monoclinic Sn3Sb2Te6 in #12 ((010)-plane biaxial strain: +1%) was studied in DFT-PBEsol, where its longest distance from Te to its first shell of neighbours equals 3.197 Å and its strain normal to the (010) plane equals -0.161 %. Ga8Te3Se3S2 in Cm (+3% uniaxial strain along [010]) was studied in PBE+D3(BJ), where its longest distance from Te to its first shell of neighbours equals 2.664 Å and its mean transverse strain equals -0.706 %. SbVTe4 in Pmn21 (-3% biaxial strain in the (001) plane) was studied in PBE+D3(BJ), where its longest distance from Te to its first shell of neighbours equals 3.245 Å. Sn4Ge4Se7Te in Pm (+2% uniaxial strain along [100]) was studied in rVV10, where its longest distance from Te to its first shell of neighbours equals 3.490 Å and its mean transverse strain equals -0.636 %. Within rev-vdW-DF2, orthorhombic Mo3VS2Te6 in #25 is found to have a longest distance from Te to its first shell of neighbours of 2.765 Å. Within DFT (r2SCAN), orthorhombic Pb3Sn3STe5 in #47 (uniaxial strain ∥ [001]: +0.75%) is found to have a longest distance from Te to its first shell of neighbours of 3.280 Å and a mean transverse strain of -0.213 %. MnZn2Te3 in Cm (-1.6% uniaxial strain along [100]) was studied in DFT-PBE, where its longest distance from Te to its first shell of neighbours equals 2.721 Å and its mean transverse strain equals 0.458 %. Within r2SCAN+rVV10, WV3SeTe7 in Pm (-1% biaxial strain in the (001) plane) is found to have a longest distance from Te to its first shell of neighbours of 2.817 Å and a strain normal to the (001) plane of 0.753 %. orthorhombic Te2SO9 in #65 (under 4 GPa) was studied in DFT-PBE, where its longest distance from Te to its first shell of neighbours equals 1.966 Å and its change in volume equals -3.592 %. Within rev-vdW-DF2, orthorhombic TiSiTe2 in #25 (under 4.5 GPa) is found to have a longest distance from Te to its first shell of neighbours of 3.012 Å and a change in volume of -9.015 %. Within DFT (r2SCAN), monoclinic Zn2SeTe in #6 ((001)-plane biaxial strain: -1.5%) is found to have a longest distance from Te to its first shell of neighbours of 2.628 Å and a strain normal to the (001) plane of 0.845 %. Zn6STe5 in Cm (+2% biaxial strain in the (010) plane) was studied in DFT-PBE, where its longest distance from Te to its first shell of neighbours equals 2.745 Å and its strain normal to the (010) plane equals -1.295 %. Within DFT-PBEsol, orthorhombic SnGeSeTe in #25 is found to have a longest distance from Te to its first shell of neighbours of 3.104 Å. Within DFT (r2SCAN), orthorhombic Cd2HgSTe2 in #44 (uniaxial strain ∥ [001]: -0.8%) is found to have a longest distance from Te to its first shell of neighbours of 2.821 Å and a mean transverse strain of 0.323 %. monoclinic Cd4SeTe3 in #8 ((100)-plane biaxial strain: -2.4%) was studied in DFT (r2SCAN), where its longest distance from Te to its first shell of neighbours equals 2.836 Å and its strain normal to the (100) plane equals 1.950 %. gamma-GeTe in Pnma was studied in r2SCAN+rVV10, where its longest distance from Te to its first shell of neighbours equals 3.159 Å.